First-principles data

Task: estimate the DFT-HSE06 result for VIrSn [F-43m].
Answer: computed band-gap energy 1.27 eV

Task: estimate the PET-OMat-S (machine-learned potential) result for V7Mo [I4/mmm].
Answer: bulk elastic modulus 176 GPa

Q: What does HISS give for tetragonal LiZn2ScSe4 [I-42m, No. 121] (constrained to the LiZn2GaSe4 lattice)?
A: The lowest zone-center optical phonon frequency (negative if imaginary) is 67.99 cm^-1.

Task: estimate the EAM (force field) result for tetragonal Zr8Pt2AgAu [I4/mmm, No. 139] ((100) biaxial strain, ε = -0.8%).
Answer: volume per atom 21.2 Å³/atom

Q: What does r²SCAN+rVV10 give for rhombohedral WS2 ([1-100]–[11-20] shear strain: +3%)?
A: The computed band-gap energy is 1.13 eV.
In the lab, unstrained WS2 (3R, R3m) shows an optical gap of 2.07 eV.

Task: estimate the DFT-PBEsol result for monoclinic Nb8NiRu3 [C2/m, No. 12] (remark: doubtful: it relaxed to a cell whose proportions differ from the given one's by over 8%).
Answer: electronic DOS in a window of about ±0.4 eV centered on the Fermi energy 0.991 states/eV per atom, G_VRH 41.84 GPa, aggregate Young's modulus Y (VRH) 118.1 GPa, maximum zone-centre phonon frequency ω_max of the modelled cell 246.0 cm^-1, energy of mixing ΔE_mix (reference states: Nb2Ru and Nb2Ni, both in space group I4/mmm) 57.20 meV per atom and Poisson's ratio (Hill) 0.411

Q: What does DFT-r2SCAN give for HfPdGe [Pnma]?
A: The G_VRH is 84.00 GPa, the aggregate Young's modulus Y (VRH) is 216.5 GPa, the maximum zone-centre phonon frequency ω_max of the modelled cell is 248.6 cm^-1, the Poisson's ratio (Hill) is 0.289, the polycrystalline longitudinal sound velocity is 4.886 km s⁻¹ and the polycrystalline shear wave velocity is 2.663 km s⁻¹.

Task: estimate the DFT-PBEsol result for trigonal LaAu2AgAl2 [P-3m1, No. 164] (constrained to the SrAu2AgAl2 lattice).
Answer: electronic DOS in a window of about ±0.2 eV centered on the Fermi energy 0.523 states/eV per atom, Drude plasma energy ħω_p averaged over directions 4.963 eV, intraband plasma energy for polarisation parallel to the basal plane 5.628 eV, bare c-axis plasma frequency ω_p,c 3.249 eV, ρ_0λ averaged over transport directions 13.37 10⁻¹⁶ Ω m² and ρλ figure of merit for basal-plane transport 10.72 10⁻¹⁶ Ω m²

Task: estimate the WC result for orthorhombic Rb2PdF3Cl [Amm2, No. 38] (remark: doubtful).
Answer: electron effective mass 2.28 m_e

Task: estimate the DFT-PBEsol result for monoclinic ordered CuInS0.5Se1.5 [C2, No. 5].
Answer: ΔE_f -0.43 eV atom⁻¹

Q: What does DFT-r2SCAN give for orthorhombic Zn3Al [Imm2, No. 44] (remark: without LO-TO splitting)?
A: The highest Γ-point phonon frequency is 303 cm^-1.

Q: What does MACE-MPA-0 (machine-learned potential) give for cubic CdRhNiTl [F-43m, No. 216]?
A: The volume per atom is 16.7 Å³/atom.

Task: estimate the MEAM (force field) result for tetragonal CoMn3Ni4 [P4/mmm, No. 123] (under uniaxial strain of +2.4% in the [110] direction) (remark: not the ground state).
Answer: ΔE vs. the undeformed cell 2.685 meV per atom and uniaxial tensile stress (negative in compression) 3.144 GPa

Q: What does DFT-HSE06 give for rhombohedral LaInS2 [R-3m, No. 166]?
A: The electron effective mass is 1.15 m_e.

Task: estimate the DFT-PBEsol result for monoclinic CsRbAuSb [P21/m, No. 11] (remark: doubtful).
Answer: total (electronic + ionic) dielectric constant 12.9

Task: estimate the DFT-PBEsol result for tetragonal MgCoB [P4/nmm, No. 129].
Answer: lowest zone-center optical phonon frequency (negative if imaginary) 203.8 cm^-1, ab-plane electron-phonon resistivity at 300 K 10.31 μΩ-cm, phonon-limited resistivity along the c axis at 300 K 26.58 μΩ-cm, electron-phonon mass enhancement parameter λ 0.198 and electronic mean free path at T = 300 K 15.56 nm